Computed values

- BrH4I3Sr4 (Pmm2, no. 25): r²SCAN r2SCAN-calculated ε_inf 4.00
- AgAsSr (P63/mmc, no. 194): r²SCAN r2SCAN-calculated ε_inf 15.99
- Li3S3Sb (R3m, no. 160): r²SCAN r2SCAN-calculated ε_inf 5.04
- α-F4PbSn: r²SCAN r2SCAN-calculated ε_inf 3.70
- Cs2PtTe2 (Immm, no. 71): r²SCAN r2SCAN-calculated ε_inf 6.21
- BaF6Li2Sr (Fm-3m, no. 225): r²SCAN r2SCAN-calculated ε_inf 2.42
- LiGeBr3 (R-3): r²SCAN r2SCAN-calculated ε_inf 4.63
- Nb3VB4O16 (P-4m2): r²SCAN r2SCAN-calculated ε_inf 6.50
- Ba2CsO10Ta3 (P4/mmm, no. 123): r²SCAN r2SCAN-calculated ε_inf 4.05
- H2PRb (P21/m, no. 11): r²SCAN r2SCAN-calculated ε_inf 2.90
- AlHgLaSe4 (Ama2, no. 40): r²SCAN r2SCAN-calculated ε_inf 7.53
- CsCl-type BrTl (Pm-3m, no. 221): r²SCAN r2SCAN-calculated ε_inf 5.67 [experiment: electronic permittivity 5.4 (table mostly at 300 K)]
- O6TeTl2W (R3m, no. 160): r²SCAN r2SCAN-calculated ε_inf 4.99
- RbLaS2 (R-3m): r²SCAN r2SCAN-calculated ε_inf 4.30
- CaCl2CsI (Cmcm, no. 63): r²SCAN r2SCAN-calculated ε_inf 2.95
- F3IPb2 (P4/nmm, no. 129): r²SCAN r2SCAN-calculated ε_inf 4.54
- SrCaSi2P4 (I-4): r²SCAN r2SCAN-calculated ε_inf 8.71
- AgMo2O8Sc (P-3m1, no. 164): r²SCAN r2SCAN-calculated ε_inf 3.72
- pseudo-scheelite CsO4Re: r²SCAN r2SCAN-calculated ε_inf 2.61
- Cd2MgO6Te (P21/c, no. 14): r²SCAN r2SCAN-calculated ε_inf 3.99
- ClO6TaTe2 (P-1, no. 2): r²SCAN r2SCAN-calculated ε_inf 4.58
- TlYTe2 (R-3m): r²SCAN r2SCAN-calculated ε_inf 8.87
- Na2BaSnS4 (I-42m): r²SCAN r2SCAN-calculated ε_inf 4.27
- Li2O5Sn2 (C2/m, no. 12): r²SCAN r2SCAN-calculated ε_inf 3.46